Computed values

[RPBE//r2SCAN+rVV10] F-covered monoclinic HfO2(-111), 18.3 F atoms/nm², reaction Hf* + CO(g) → Hf(CO)* at a top Hf atom (originally bonded to 6 F; already out on the surface, 6.3 Å from its lattice site), surface: rebuilt, cell area: 1.31 nm² (remark: not checked against measurements; a state may be metastable; the surface has many rebuilt forms, and lower ones may exist; the surface is metastable, as it has a lower form): reaction energy of the ligand's uptake = 0.35 eV
[RPBE//r2SCAN+rVV10] α-AlF3(01-12) at the hexacoordinated surface site, reaction Al* + F* + CH3COOH(g) → Al(CH3COO)* + HF(g) at a top Al atom (originally bonded to 6 F), 1.92 nm² surface cell (remark: not checked against measurements): reaction energy of the ligand's uptake = -0.57 eV
[ωB97M-V//r2SCAN+rVV10] β-ZrF4(100) with one ZrF4 adunit, reaction ZrBr* + F* + SiBr4(g) → ZrBr2* + SiFBr3(g) at the added Zr atom (originally bonded to 6 F), 1.54 nm² surface cell (remark: not checked against measurements): reaction energy of the ligand's uptake = -0.30 eV